Computed values

Mg3Rh2Cu2CdSb4 (space group P-4m2), (110) surface; r²SCAN+rVV10; surface energy: 1.2 J/m2